Calculated properties

We ran DFT-r2SCAN on Cu2Co3PdSe8 (space group R3m) and found that its states at the Fermi level is 0.52 per eV per atom. We ran DFT-r2SCAN on Ba2VSe3F2 (space group Pnma) and found that its elastic constant (C44) is 21.3 GPa, its elastic constant (C55) is 19.0 GPa and its elastic constant (C66) is 26.3 GPa. When NaMnF3 (space group R3c) is calculated with r²SCAN+U, the nearest neighbours (Mn–F) is 2.09 Å and the nearest neighbours (Na–F) is 2.25 Å. We ran DFT-r2SCAN on orthorhombic RbAlTiO<sub>4</sub> (space group No. 33) and found that its mean Bader charge (Rb) is 0.89 e, its mean Bader charge (Al) is 2.56 e, its mean Bader charge (Ti) is 2.26 e and its mean Bader charge (O) is -1.43 e.